First-principles data

We ran r2SCAN+rVV10 on C₁₄H₂₈N₂O₁₂Zn (P-1, No. 2) and found that its occupation n_2p per C atom is 2.7, its C 2p-band center vs. VBM (occupied states) is -4.85 eV, its occupation n_2p per O atom is 5.0 and its O 2p-band center vs. VBM (occupied states) is -3.37 eV.
We ran r2SCAN+U+rVV10 on Ti₃SBr₇ (P3m1, No. 156) and found that its magnitude of the S quadrupole coupling constant is 1.77 MHz and its highest S NQR frequency is 0.886 MHz.
We ran r2SCAN on BaSr₂Au₄ intermetallic (Immm, No. 71) and found that its volume-normalized absorption cross section of a small nanosphere in water (400–700 nm) is 28 μm²/μm³ and its volume-normalized absorption cross section of a small nanosphere in water (700–1350 nm) is 10 μm²/μm³.
We ran HSE06 on Sr4As3 (Pbam) and found that its calculated band gap Eg is 1.19 eV.
We ran r2SCAN+rVV10 on BaSrMgAs₂ (barium strontium magnesium arsenide) (Cmc2₁, No. 36) and found that its hole effective mass along the c axis is 0.45 m_0, its hole eff. mass (a direction) is 0.74 m_0 and its hole effective mass along [010] is 1.4 m_0.
We ran r2SCAN on Ti₄Pt₂Zn₅ intermetallic (P2/m, No. 10) and found that its plasma energy ħω_p is 2.76 eV, its rms band velocity at the Fermi level is 3.00 ×10⁵ m/s, its ρ0λ product is 20.6 ×10⁻¹⁶ Ω m², its ħω_p,min is 2.12 eV, its ωp,max is 3.33 eV and its electrical resistivity times electron mean free path (ρ·λ) for transport along the best axis is 14.5 ×10⁻¹⁶ Ω m².
We ran r2SCAN on Pd₁₃Ge₂ (palladium germanide) (P-1, No. 2) and found that its 4d-projected local density of states at the Fermi level per eV per palladium atom is 0.64, its 4s-projected local density of states at the Fermi level per eV per germanium atom is 0.089 and its 4p-projected local density of states at the Fermi level per eV per germanium atom is 0.22.
We ran r2SCAN+rVV10 on Sr₆AsS₄ (Cmcm, No. 63) and found that its electric field gradient (EFG) Vzz at arsenic nuclei is -9.63 ×10²¹ V/m², its ηQ(As) is 0.91, its magnitude of the As quadrupole coupling constant is 72.4 MHz and its highest As NQR frequency is 40.9 MHz.